crystal	symmetry	case	measured	method	result
F2Mn	Pa-3	at 300 K	F2Mn (P42/mnm): thermal conductivity 7.7 W/(m K) (single crystal, along a, 300 K)	r2SCAN+U	lattice thermal conductivity 3.5 W/(m K); isotopically pure lattice thermal conductivity 3.5 W/(m K); lattice thermal conductivity in 100 nm grains 3.1 W/(m K); lattice thermal diffusivity 1.2 mm²/s; isochoric heat capacity 3.04 MJ/(m³ K); heat capacity weighted anharmonic linewidth percent of frequency 4.8
ClOV	Pmmn	-	-	r2SCAN+U+rVV10	rms displacement at 298 K (V, a) 0.070 Å; rms displacement at 298 K (V, b) 0.066 Å; rms displacement at 298 K (V, c) 0.099 Å; rms displacement at 298 K (O, a) 0.079 Å; rms displacement at 298 K (O, b) 0.066 Å; rms displacement at 298 K (O, c) 0.108 Å